Calculated properties

Q: What does HSE06 + Boltzmann transport with a constant mean free path give for rock-salt LuS (geometry optimized at the r²SCAN level) (remark: the same calculation in r2SCAN missed its lab check)?
A: The ordinary R_H (295 K, B → 0) is -1.90 ×10⁻¹⁰ m³/C.

Q: What does LAK + Boltzmann transport with a constant mean free path give for LiRuSn₄ intermetallic (space group I4/mcm) (geometry optimized at the r²SCAN level) (remark: the same calculation in r2SCAN missed its lab check; so anisotropic that a polycrystal's value can lie far from the mean)?
A: The 295 K ordinary Hall coeff. (low field, B along a, − for electrons, + for holes) is 6.85 ×10⁻¹⁰ m³/C, the normal Hall coefficient at 295 K in a weak magnetic field parallel to c (negative for n-type conduction) is 16.7 ×10⁻¹⁰ m³/C and the directional mean of the ordinary Hall coefficient for ω_cτ ≪ 1 at 295 K (R_H < 0 for electrons) is 10.1 ×10⁻¹⁰ m³/C.

Q: What does r²SCAN + Boltzmann transport with a constant relaxation time give for Nb4AlC3 (space group P63/mmc) (r2SCAN structure) (remark: this method missed its lab check on Hall coefficients for a constant mean free path; so anisotropic that a polycrystal's value can lie far from the mean)?
A: The 295 K ordinary Hall coeff. (low field, B along a, − for electrons, + for holes) is -7.90 ×10⁻¹⁰ m³/C, the normal Hall coefficient at 295 K in a weak magnetic field parallel to c (negative for n-type conduction) is -3.82 ×10⁻¹⁰ m³/C and the directional mean of the ordinary Hall coefficient for ω_cτ ≪ 1 at 295 K (R_H < 0 for electrons) is -6.54 ×10⁻¹⁰ m³/C.

Task: estimate the r²SCAN + Boltzmann transport with a constant mean free path result for BaNb7O9 (space group P4/mmm) (r2SCAN structure) (remark: this method missed its lab check; the bands' parts of the mean Hall coefficient nearly cancel, so unequal scattering could change even its sign; so anisotropic that a polycrystal's value can lie far from the mean).
Answer: 295 K ordinary Hall coeff. (low field, B along a, − for electrons, + for holes) 5.37 ×10⁻¹⁰ m³/C, normal Hall coefficient at 295 K in a weak magnetic field parallel to c (negative for n-type conduction) -6.10 ×10⁻¹⁰ m³/C and directional mean of the ordinary Hall coefficient for ω_cτ ≪ 1 at 295 K (R_H < 0 for electrons) 1.55 ×10⁻¹⁰ m³/C

Q: What does HSE06 + Boltzmann transport with a constant mean free path give for ScCu₄Sn intermetallic (space group F-43m) (geometry optimized at the r²SCAN level) (remark: the same calculation in r2SCAN missed its lab check; the lattice has imaginary phonons at 295 K in one or more functionals)?
A: The ordinary R_H (295 K, B → 0) is -2.22 ×10⁻¹⁰ m³/C.

Q: What does r²SCAN + SOC + Boltzmann transport with a constant mean free path give for Ta₂Be intermetallic (space group I4/mcm) (geometry optimized at the r²SCAN level) (remark: the same calculation in r2SCAN missed its lab check)?
A: The 295 K ordinary Hall coeff. (low field, B along a, − for electrons, + for holes) is 1.78 ×10⁻¹⁰ m³/C, the normal Hall coefficient at 295 K in a weak magnetic field parallel to c (negative for n-type conduction) is 5.06 ×10⁻¹⁰ m³/C and the directional mean of the ordinary Hall coefficient for ω_cτ ≪ 1 at 295 K (R_H < 0 for electrons) is 2.87 ×10⁻¹⁰ m³/C.

Task: estimate the PBEsol + Boltzmann transport with a constant relaxation time result for CsCl-type PdIn (geometry optimized at the r²SCAN level) (remark: the same calculation in r2SCAN missed its lab check on Hall coefficients for a constant mean free path).
Answer: ordinary R_H (295 K, B → 0) 0.439 ×10⁻¹⁰ m³/C

Task: estimate the HSE06 + Boltzmann transport with a constant relaxation time result for LuAuAl intermetallic (space group P-62m) (geometry optimized at the r²SCAN level) (remark: the same calculation in r2SCAN missed its lab check on Hall coefficients for a constant mean free path; so anisotropic that a polycrystal's value can lie far from the mean).
Answer: 295 K ordinary Hall coeff. (low field, B along a, − for electrons, + for holes) 3.70 ×10⁻¹⁰ m³/C, normal Hall coefficient at 295 K in a weak magnetic field parallel to c (negative for n-type conduction) 11.9 ×10⁻¹⁰ m³/C and directional mean of the ordinary Hall coefficient for ω_cτ ≪ 1 at 295 K (R_H < 0 for electrons) 6.45 ×10⁻¹⁰ m³/C

Q: What does PBEsol + Boltzmann transport with a constant relaxation time give for LaRh₂P₂ (lanthanum rhodium phosphide) (space group P4/nmm) (geometry optimized at the r²SCAN level) (remark: the same calculation in r2SCAN missed its lab check on Hall coefficients for a constant mean free path; so anisotropic that a polycrystal's value can lie far from the mean)?
A: The 295 K ordinary Hall coeff. (low field, B along a, − for electrons, + for holes) is 4.35 ×10⁻¹⁰ m³/C, the normal Hall coefficient at 295 K in a weak magnetic field parallel to c (negative for n-type conduction) is 3.67 ×10⁻¹⁰ m³/C and the directional mean of the ordinary Hall coefficient for ω_cτ ≪ 1 at 295 K (R_H < 0 for electrons) is 4.12 ×10⁻¹⁰ m³/C.

Task: estimate the LAK + Boltzmann transport with a constant mean free path result for ZrP2 (space group Pnma) (r2SCAN structure, axes b < a < c) (remark: the same calculation in r2SCAN missed its lab check; the mean Hall coefficient's sign depends on the scattering that is assumed; so anisotropic that a polycrystal's value can lie far from the mean).
Answer: 295 K ordinary Hall coeff. (low field, B along a, − for electrons, + for holes) 24.4 ×10⁻¹⁰ m³/C, low-field Hall coefficient R_0 for H ∥ b at T = 295 K -35.2 ×10⁻¹⁰ m³/C, normal Hall coefficient at 295 K in a weak magnetic field parallel to c (negative for n-type conduction) 2.35 ×10⁻¹⁰ m³/C and directional mean of the ordinary Hall coefficient for ω_cτ ≪ 1 at 295 K (R_H < 0 for electrons) -2.82 ×10⁻¹⁰ m³/C

Task: estimate the LAK + Boltzmann transport with a constant mean free path result for Pt₂ZrIn intermetallic (space group Fm-3m) (geometry optimized at the r²SCAN level) (remark: the same calculation in r2SCAN missed its lab check; the lattice has imaginary phonons at 295 K in one or more functionals).
Answer: ordinary R_H (295 K, B → 0) 0.065 ×10⁻¹⁰ m³/C

Q: What does PBEsol + Boltzmann transport with a constant mean free path give for Pd₃In intermetallic (space group Pm-3m) (geometry optimized at the r²SCAN level) (remark: the same calculation in r2SCAN missed its lab check; the mean Hall coefficient's sign depends on the scattering that is assumed)?
A: The ordinary R_H (295 K, B → 0) is 0.916 ×10⁻¹⁰ m³/C.

Q: What does r²SCAN + SOC + Boltzmann transport with a constant relaxation time give for BaMg4Si3 (space group P4/mmm) (r2SCAN structure) (remark: the same calculation in r2SCAN missed its lab check on Hall coefficients for a constant mean free path)?
A: The 295 K ordinary Hall coeff. (low field, B along a, − for electrons, + for holes) is 47.8 ×10⁻¹⁰ m³/C, the normal Hall coefficient at 295 K in a weak magnetic field parallel to c (negative for n-type conduction) is -72.8 ×10⁻¹⁰ m³/C and the directional mean of the ordinary Hall coefficient for ω_cτ ≪ 1 at 295 K (R_H < 0 for electrons) is 7.58 ×10⁻¹⁰ m³/C.

Q: What does r²SCAN + Boltzmann transport with a constant mean free path give for MgAu₂Ga intermetallic (space group P6₃/mmc) (geometry optimized at the r²SCAN level) (remark: this method missed its lab check; so anisotropic that a polycrystal's value can lie far from the mean)?
A: The 295 K ordinary Hall coeff. (low field, B along a, − for electrons, + for holes) is 4.17 ×10⁻¹⁰ m³/C, the normal Hall coefficient at 295 K in a weak magnetic field parallel to c (negative for n-type conduction) is 0.877 ×10⁻¹⁰ m³/C and the directional mean of the ordinary Hall coefficient for ω_cτ ≪ 1 at 295 K (R_H < 0 for electrons) is 3.07 ×10⁻¹⁰ m³/C.

Q: What does r²SCAN + SOC + Boltzmann transport with a constant relaxation time give for LaNi₂Al₃ intermetallic (space group Cmcm) (r2SCAN-optimized geometry, lattice parameters a > b > c) (remark: the same calculation in r2SCAN missed its lab check on Hall coefficients for a constant mean free path; the mean Hall coefficient's sign depends on the scattering that is assumed)?
A: The 295 K ordinary Hall coeff. (low field, B along a, − for electrons, + for holes) is 5.29 ×10⁻¹⁰ m³/C, the low-field Hall coefficient R_0 for H ∥ b at T = 295 K is 3.87 ×10⁻¹⁰ m³/C, the normal Hall coefficient at 295 K in a weak magnetic field parallel to c (negative for n-type conduction) is -4.93 ×10⁻¹⁰ m³/C and the directional mean of the ordinary Hall coefficient for ω_cτ ≪ 1 at 295 K (R_H < 0 for electrons) is 1.41 ×10⁻¹⁰ m³/C.

Task: estimate the PBEsol + Boltzmann transport with electron-phonon scattering result for D022 TaPd₃ (remark: the same calculation in r2SCAN missed its lab check on Hall coefficients for a constant mean free path).
Answer: 295 K ordinary Hall coeff. (low field, B along a, − for electrons, + for holes) 3.23 ×10⁻¹⁰ m³/C, normal Hall coefficient at 295 K in a weak magnetic field parallel to c (negative for n-type conduction) 3.18 ×10⁻¹⁰ m³/C, directional mean of the ordinary Hall coefficient for ω_cτ ≪ 1 at 295 K (R_H < 0 for electrons) 3.21 ×10⁻¹⁰ m³/C and phonon-limited μ_H at 295 K (from directional averages) 34 cm2/V·s